Compound, Space group, Case, Functional, Electronic density of states near the Fermi level (within about 0.4 eV) [states/eV per atom], Strain energy per atom [meV/atom], Stress along the uniaxial loading direction (positive for tension) [GPa]
GeSn2, P3m1, +4.5% uniaxial strain along [0001], GGA-PBEsol, 0.186, 12.81, 2.908